Computed values

According to HSE06, HfZr2Cu (P4/mmm) (+1.6% (001) biaxial strain) has a calculated band gap E_g of 0.00 eV.
At the HISS level, ordered K2NaP0.5As0.5 (P-6m2) (fixed K4Na2PSb cell) shows a calculated band gap E_g of 0.91 eV.